DFT results

Compound, Case, Method, Remark, "Axial component of the ⁴⁷Ti hyperfine tensor, (A∥ − a_iso)/2 [MHz]"
rutile titanium(IV) oxide, "V(O)-Mg(Ti) complex, charge -1, spin 1/2, about C1 symmetry, nucleus: Ti with 6 O at 1.91 to 2.03 Å, 3.53 Å from the atom with the most spin, mean of 2 alike", r2SCAN on HSE06 geometries, "hardly checked against measurements for such a metal; the orbital term is left out, and may be large; in a test radical the isotropic part was over 25% off the all-electron value", -0.38
aluminium nitride (AlN), "Ti(Al)-S(N) complex, charge +1, spin 1/2, about Cs symmetry, nucleus: Ti with 4 N at 1.91 to 2.38 Å and 1 S at 2.36 Å, part of the defect and with the most spin", PBEsol on HSE06 geometries, "transition-metal guests' couplings missed their lab check; the orbital term is left out, and may be large", 12.3